First-principles data

| Formula | Symmetry | Case | Functional | Remark | Result |
|---|---|---|---|---|---|
| CaZn2GaSi | - | slab model of the (100) surface, about 8 Å thick, orientation given in the ordered crystal's axes, with strontium in place of the outermost calcium | optB88-vdW | doubtful | N(E) within ~0.2 eV of E_F 0.298 states/eV per atom |
| Mg2Hg2TeSe3 | Pm | - | WC | - | formation energy -0.7 eV per atom |
| ScCrAs2 | R-3m | - | SevenNet-l3i5 (machine-learned potential) | - | formation energy -0.7 eV per atom |
| Pd3In | Pm-3m | Pb_Pd, 1 out of 24 | TM | - | N(E) within ~0.4 eV of E_F 0.537 states/eV per atom |
| In5AlNP5 | Cm | neutral In vacancy (site 1 of 5), 24-atom cell | mTASK | doubtful: the moment doesn't fit the electron count, so bands are partly filled on this k-mesh | net spin magnetization integrated over the cell 2.666 μB; maximum atom-resolved spin moment 0.712 μB |
| Cs5Br3I2 | C2/m | Cl substituting for I, 1 in 6 | LDA | - | calculated widest band gap in the vicinity of the Fermi level 3.585 eV; calculated E_LUMO − E_HOMO 3.585 eV |
| WMoSSe3 | P21/m | 2D sheet, 2-layer stack | rev-vdW-DF2 | - | E_vac − E_CBM 4.0 eV |
| Al3PAsSb | C2221 | neutral P_i, 24-site supercell, all Δμ = 0 relative to the elemental phases | LAK | doubtful: it includes the strain energy of another functional's geometry | formation energy E_f 3.2 eV |
| InSb2Se | R3m | sheet, 1 layer | rVV10 | - | N(E) within ~0.2 eV of E_F 0.621 states/eV per atom |
| SrAgTaS4 (001) surface | P21/m | 7.7 Å thick layer | WC | doubtful: it includes the strain energy of another functional's geometry | surface energy γ 0.3 J/m^2 |
| MgCu2 | P63/mmc | Ag_Mg, 1 out of 12 | SevenNet-l3i5 (machine-learned potential) | - | substitution energy 0.4 eV |
| GaAl5N5P | R3 | B substituting for Al (site 1 of 3), 1 in 10 | rMS-RPBEl | doubtful: it includes the strain energy of another functional's geometry | substitution energy 1.7 eV |
| In2Te | C2/m | - | optPBE-vdW | - | N(E) within ~0.2 eV of E_F 0.220 states/eV per atom |
| PdGeBi (100) surface | C2/m | 8.8 Å thick layer | r²SCAN | - | mean nearest-neighbour distance 2.614 Å; distance between the top and bottom atomic planes of the slab 6.349 Å; minimum distance between any two atoms 2.506 Å |
| ScZrZn2 | Fm-3m | - | PET-MAD-S 1.6 (machine-learned potential) | - | frequency of the lowest Γ-point optical mode (negative values denote imaginary frequencies) 133.2 cm-1 |
| Ruddlesden-Popper Ba2ZrO4 | I4/mmm | Sr_Ba, 1 out of 10 | HSE12 | - | calculated widest band gap in the vicinity of the Fermi level 5.118 eV; calculated E_LUMO − E_HOMO 5.118 eV |